Calculated properties

1. amorphous InGaZnO4 of low density (4.75 g/cm³), Ga atom (neighbours O at 1.95, 1.99 and 2.02 Å; H at 1.56 and 1.85 Å; nearest metal Ga at 2.94 Å; 1.56 Å from the defect) at an O vacancy holding two H (charge 0; as two H on metals; the missing O was bonded to 1 Ga and 2 Zn; nearest metals Ga at 1.8 Å, Zn at 2.0 Å, Zn at 2.8 Å, In at 2.9 Å and Ga at 3.7 Å): r2SCAN (remark: not checked against measurements; a learned potential made the glass; with the core hole its sign may differ) initial-state Ga 1s core-level shift (CLS) from the mean Ga binding energy in the defect-free film 0.19 eV, Ga 1s binding energy shift in the initial-state approximation, relative to the same atom without the defect -0.20 eV